the aqueous oxidation of the Si-Si bond of SiF3-SiH2PH2 (a cluster model of phosphorus-doped silicon) by H2O2 (3 further explicit waters, etchant at 1 mol/L, multistep oxidation) was studied in DLPNO-CCSD(T)/CBS//B3LYP-D4 plus ωB97M-V/SMD solvation (remark: this method missed its lab check; the change with temperature is unreliable), where its log₁₀(k<sub>TST</sub>/s⁻¹) per bond (80 °C, [etchant] = 1 M) equals 2.3.
H<sub>2</sub>O* → OH* + H* on Ru(10-15) precovered with 1.2 dmbd nm⁻² (1.69 nm² cell, dmbd: 2,3-dimethylbutadiene) was studied in harmonic transition-state theory on r2SCAN+rVV10//rev-vdW-DF2 (remark: the same calculation in rev-vdW-DF2 missed its lab check on clean surfaces' barriers), where its base-10 logarithm of the forward reaction rate constant in s⁻¹ at 200 °C equals 9.3, its base-10 logarithm of the forward reaction rate constant in s⁻¹ at 300 °C equals 9.9, its base-10 logarithm of the forward reaction rate constant in s⁻¹ at 400 °C equals 10.3 and its common logarithm of the rate constant of the back reaction in s⁻¹ per site, at 300 °C and unit coverages equals 0.3.
Within DFT-r2SCAN, an In atom (bonded to 5 O; 3.53 Å from the defect) at an O vacancy holding two H (charge 0; as two H on metals; the missing O was bonded to 4 In; nearest metals In at 2.2 Å, In at 2.2 Å, In at 2.2 Å, In at 2.4 Å and In at 3.7 Å) in amorphous In-Ga-O with In:Ga = 3:1 (remark: such values missed their lab check, which had only other elements; a learned potential made the glass) is found to have a ¹¹⁵In NMR quadrupolar coupling parameter C_Q of 298 MHz and a η<sub>Q</sub> of 0.58.
Within rev-vdW-DF2, the reaction Ni(iPr-amd)2* → Ni(iPr-amd)* + iPr-amd* on Al/Ni-terminated NiAl(110) precovered with 2.4 CH3 per nm² (1.64 nm² cell, iPr-amd: N,N'-diisopropylacetamidinate) (remark: this method missed its lab check on clean surfaces' barriers; only an estimate, as no saddle converged) is found to have a barrier height from the adsorbed reactant to the transition state of 0.64 eV.
An O atom (bonded to H and C; accepting an H bond from O, donating 2 H bonds to O) of intact adsorbed acetylacetone (enol) on anatase TiO<sub>2</sub>(001) hydroxylated to 4.7 terminal OH groups/nm² (adsorbed at a surface density of 0.78 × 10¹⁴ per cm²) was studied in r2SCAN on r2SCAN+rVV10 geometries (remark: the real surface's full reconstruction is left out), where its Bader atomic charge q(O) in the electronic ground state equals -1.23 e, its Bader charge on O in the core-hole state, including the charge of the hole equals -0.74 e and its ΔN<sub>Bader</sub> of the adsorbate (core-hole state minus ground state, overestimates charge transfer) equals 0.11.
A Hf atom (in C13H17HfO; bonded to O and 10 C, and to O of the surface) of reacted Hf(MeCp)2Me(OMe) (split into C13H17HfO (on O) and CH3 (on Cu)) on clean (111)-oriented Cu<sub>2</sub>O surface (adsorbed at a surface density of 0.81 × 10¹⁴ per cm²) was studied in r2SCAN+rVV10 (remark: another termination may be more stable; the surface is metastable, as it has a lower form; includes a rearrangement of the slab; other products may be lower), where its Hf-O bond distance equals 1.94 angstrom, its minimum bond distance r<sub>min</sub>(Hf–C) equals 2.50 angstrom, its maximum bond distance r<sub>max</sub>(Hf–C) equals 2.58 angstrom, its distance from adsorbate Hf to the bonded surface O atom equals 2.09 angstrom and its z coordinate relative to the highest non-hydrogen atom of the slab without adsorbate equals 2.2 angstrom.
La on Hf's site next to a vacancy of O in HfZrO4 [Pc] (an ordered alloy, in its lowest form at each charge) was studied in DD-r2SCAN (remark: the supercell may bias an open shell's anisotropy; not checked against measurements), where its lowest principal elastic dipole moment at charge 0 (positive sign: defect expands the lattice) equals 10.6 eV, its intermediate principal elastic dipole component, charge 0 (sign convention: positive = expansive) equals 13.1 eV and its largest eigenvalue of the defect force-dipole tensor at charge 0 (positive when the defect expands the lattice) equals 15.2 eV.
Cleavage on the (0001) plane of SiC [P63mc] (wurtzite structure, cut between atomic planes 1.90 Å apart, with Si outermost on one side and C on the other) was studied in DFT-r2SCAN, where its decohesion energy without relaxation at a separation of 0.15 Å beyond the equilibrium interplanar spacing equals 0.292 J m⁻², its decohesion energy without relaxation at a separation of 0.3 Å beyond the equilibrium interplanar spacing equals 0.955 J m⁻², its decohesion energy without relaxation at a separation of 0.45 Å beyond the equilibrium interplanar spacing equals 1.774 J m⁻², its decohesion energy without relaxation at a separation of 0.53 Å beyond the equilibrium interplanar spacing equals 2.233 J m⁻², its decohesion energy without relaxation at a separation of 0.6 Å beyond the equilibrium interplanar spacing equals 2.635 J m⁻² and its decohesion energy without relaxation at a separation of 0.8 Å beyond the equilibrium interplanar spacing equals 3.744 J m⁻².
Within rev-vdW-DF2, atomic O on the stepped Ir(211) surface (1.4 O atoms/nm², most stable site) is found to have a maximum displacement of the host atoms of 0.13 angstrom and a strain energy in the host matrix of 0.25 eV.
Within RPBE//r2SCAN+rVV10, the reaction N (adatom) + Sb (top layer) → N (top layer) + Sb (adatom) (incorporation of an adatom) on clean GaSb (110) (1.58 nm² surface cell) (remark: not checked against measurements; includes a rearrangement of the surface) is found to have an incorporation energy (negative if favourable) of -0.81 eV.
Within DFT-HSE06, the aluminum-tin pair (Al<sub>Si</sub>–Sn<sub>Si</sub>) in alpha-quartz SiO<sub>2</sub> (charge 0, spin 1/2, about C1 symmetry, nucleus: Si with 4 O at 1.60 to 1.62 Å, 4.62 Å from the atom with the most spin) (remark: HSE06, which gave the structure, may spread the hole too far; the isotropic part lacks core polarization) is found to have a ²⁹Si isotropic hyperfine coupling constant of 0.66 MHz and an anisotropic ²⁹Si hyperfine constant b (A∥ = a + 2b) of -0.11 MHz.
Within rev-vdW-DF2, an isolated Pt atom on 2×1-reconstructed Si(100) with each dimer atom capped by one H (remark: the same calculation in r2SCAN+rVV10 missed its lab check on barriers; the adatom is metastable, as it's lower once it enters or rearranges the surface; it may sink or react before it hops) is found to have an adatom migration barrier for hopping in the most favourable direction of 0.487 eV and a hopping diffusion barrier along the second easiest direction of 0.848 eV.
Within r2SCAN ΔSCF on r2SCAN+rVV10 geometries, a surface Hf atom (bonded to 6 O, and to Cl of the adsorbate; 1.1 Å below the adsorbate-free surface's top heavy atom; Hf-O 2.04 to 2.22 Å, Hf-adsorbate Cl 2.73 Å) beside intact adsorbed SiCl4 on OH-terminated m-HfO<sub>2</sub>(001) (7.6 bridging OH nm⁻²) (adsorbed at a surface density of 0.95 × 10¹⁴ per cm²) (remark: its lab check passed, but had no case like this; its calibration, in a metal, may not carry over; less sure for a transition metal in a compound) is found to have a Hf 4f7/2 core ionization energy (relative to the vacuum level of the surface with no adsorbate, calibrated using one experimental peak) of 21.88 eV.
An oxygen interstitial defect (O<sub>i</sub>) in NbB<sub>2</sub> [P6/mmm] (in equilibrium with O<sub>2</sub> at 1 bar, compound phases excluded) was studied in DFT-r2SCAN (remark: not checked against measurements; the real crystal is probably full of vacancies, unlike this ideal one), where its log10 of the oxygen solubility (atoms per host atom) at 100 °C equals -27.9, its log10 of the oxygen solubility (atoms per host atom) at 400 °C equals -17.6 and its log10 of the oxygen solubility (atoms per host atom) at 800 °C equals -12.8.
A Ga atom (bonded to 4 O at 1.85 to 1.89 Å) in amorphous In-Ga-O with In:Ga = 1:2 (melt-quench model no. 7, without defects) was studied in LAK on r2SCAN geometries (remark: such values missed their lab check; a learned potential made the glass), where its quadrupole interaction constant C_Q of the ⁷¹Ga nucleus equals -15.8 MHz.
an MFM capacitor of tetragonal (P4mm) KNbO<sub>3</sub> (001) with its Ni-terminated NiAl(001) top and bottom electrodes shorted (16 cation planes thick, ending in NbO2 below and KO above, CsCl-type NiAl strained to fit the film, abrupt single-domain model, polarized toward the top interface, reached by spontaneous reversal from the opposite polarity) was studied in r2SCAN+rVV10 (remark: not checked against measurements; sensitive to the k-mesh; carriers spilled into the film in r2SCAN+rVV10, so barriers and fields reflect a pinned band edge, not the interface), where its D-field in the middle of the film equals 35.6 μC/cm2.
Within rev-vdW-DF2, an ordered monolayer of the phosphonic acid C7H9O3P (R-PO(OH)2 → RPO3H* + H*, R = benzyl, H* on a surface anion) on clean rutile SnO<sub>2</sub> (110) surface (4.66 × 10¹⁴ molecules/cm², 2 per cell) (remark: this kind of calculation missed its lab check; sensitive to the slab's thickness; such tilts were far too large; not every molecule is bonded to the surface; a proton has passed between the heads, so the equation gives their average form) is found to have a mean tilt angle θ of the tails relative to the surface normal of 14 °.
Within ωB97X-D3(BJ), the gas-phase abstraction pathway from RuH<sub>2</sub>(PF<sub>3</sub>)<sub>4</sub> + H to RuH(PF<sub>3</sub>)<sub>4</sub> + H<sub>2</sub> is found to have a length of the first reactant's ruthenium–hydrogen bond undergoing reaction of 1.63 angstrom, a Mayer's bond order for the reacting ruthenium-hydrogen bond in the first-listed reactant of 0.80 and a first reactant's Hirshfeld charge on ruthenium of -0.03 e.
Within rev-vdW-DF2, the reaction Rh(C2H4)2(acac)* → Rh(C2H4)(acac)* + C2H4* on Rh(211) precovered with 5.6 CH3 per nm² (1.78 nm² cell, acac: acetylacetonate) (remark: this method missed its lab check on clean surfaces' barriers; DFT didn't follow the whole path) is found to have a barrier height from the adsorbed reactant to the transition state of 0.33 eV and a saddle-point energy with respect to the gaseous reactant of -0.61 eV.
Within r2SCAN with semicore states, an O atom (bonded to 4 In at 2.14 to 2.25 Å) in amorphous In-Zn-O with In:Zn = 2:1 (melt-quench model no. 5, without defects) (remark: such values missed their lab check; a learned potential made the glass) is found to have a C_Q(¹⁷O) of -2.28 MHz.
The reaction ZrCl4 → ZrCl3* + Cl* (dissociative adsorption) on bare surface of amorphous InGaZnO<sub>4</sub> (1.16 nm² supercell) was studied in r2SCAN+rVV10 (remark: one patch of a glass that a learned potential made), where its final-state Zr–O bond length (new bond) equals 1.99 angstrom and its final-state Cl–Ga bond length (new bond) equals 2.40 angstrom.
The reaction BH3(g) + H* → BH2* + H2(g) (exchange with a surface group; the two bonds swap partners) at a surface Sn atom next to Ge on H-covered Ge(001)-2×1 (2.56 nm² cell) was studied in ωB97M-V//r2SCAN+rVV10 (remark: not checked against measurements), where its adsorption energy before reaction (negative if bound) equals -0.77 eV, its reaction energy from separated reactants to separated products equals 0.12 eV, its energy of the adsorbed products relative to the separated reactants, before desorption equals 0.11 eV and its energy required to desorb the gaseous product equals 0.01 eV.
The reaction Si-O + HBr → Si-Br + H-O of one molecule with one Si-O bond in Si<sub>4</sub>O<sub>5</sub>N<sub>2</sub> glass (arithmetic mean across 3 typical bonds) was studied in r2SCAN on r2SCAN+rVV10 geometries (remark: the same calculation in r2SCAN+rVV10 missed its lab check on reaction energies; a learned potential made the glass; at some sites the attacked bond doesn't fully break), where its reaction energy relative to the gas-phase molecule and the pristine glass (negative = exothermic) equals 2.08 eV.
Within optB88-vdW//rev-vdW-DF2, MoCl<sub>4</sub>/N(CH<sub>3</sub>)<sub>2</sub>-covered tetragonal MoSi<sub>2</sub>(112) (Si-terminated, 4.0 N(CH<sub>3</sub>)<sub>2</sub>/nm²) (surface cell area 1.24 nm²) (remark: the same calculation in rev-vdW-DF2 missed its lab check on clean surfaces; the surface itself rearranges; a bond is so stretched that an adsorbate may be little more than its pieces; the layer rearranges into a higher form than its reference, and a lower one may exist; an adsorbed state may be short-lived) is found to have a chemisorption or physisorption energy (negative if bound) of -0.67 eV.